Computed values

Calculations on ScZr<sub>2</sub>N [P-3m1] with r2SCAN yield a bulk elastic modulus of 113 GPa.
Calculations on barium borate [Aea2] with r2SCAN+rVV10 yield a bulk elastic modulus of 68 GPa. Experimentally, BaB2O4 (β, R3) has a bulk modulus of 60.6 GPa.
With r2SCAN, we obtain for calcium scandate [Fd-3m] a bulk elastic modulus of 145 GPa.
With r2SCANh, we obtain for BiCu<sub>15</sub>MgZn<sub>8</sub>Ge<sub>7</sub>S<sub>32</sub> [P-4] a calculated VBM–CBM gap of 1.34 eV.
Calculations on Hf<sub>2</sub>Pt<sub>2</sub>SnGe [R3m] with r2SCAN+rVV10 yield an elastic shear modulus of 71 GPa and a Young's modulus E of 186 GPa.
With r2SCAN+rVV10, we obtain for boron arsenide [R3m] a net magnetic moment μ of 0.00 Bohr magnetons per atom.
With HSE06, we obtain for Li<sub>4</sub>CaLa<sub>2</sub>Al<sub>2</sub>N<sub>6</sub> [C2/m] an average volume per atom of 12.7 Å3/atom.
With r2SCAN+rVV10, we obtain for potassium trifluorostannate(II) [P2<sub>1</sub>2<sub>1</sub>2<sub>1</sub>] a net magnetic moment μ of 0.00 Bohr magnetons per atom.